r2SCAN on r2SCAN+rVV10 geometries gives a surface Si atom (bonded to 4 O; 2.2 Å below the adsorbate-free surface's top heavy atom) beside reacted hexafluorobutadiene (split into C5H3F5 (with CH3 from the slab, with no bond to the surface) and F (on Si)) on amorphous SiO2 with 4.1 Si-CH3 per nm² (coverage 0.69 per nm²) (remark: one small patch, and a learned potential made the glass; other products may be lower) a Bader charge on Si in the ground state of 3.22 e and a Bader atomic charge q(Si) in the core-hole final state, hole charge counted of 3.48 e.